At the LAK on r2SCAN geometries level, an O atom (bonded to 2 In, 1 Ga and 1 Zn; 3.93 Å from the defect) at interstitial H (charge -1; as H on metal; nearest metals In at 1.7 Å, Zn at 3.0 Å, Ga at 3.2 Å, Zn at 3.4 Å and Zn at 3.5 Å) in amorphous phase of InGaZnO4 (270 K/ps quench) (remark: such values missed their lab check; a learned potential made the glass; usually not the lowest form at this charge) shows a quadrupole coupling C_Q of ¹⁷O of 1.63 MHz.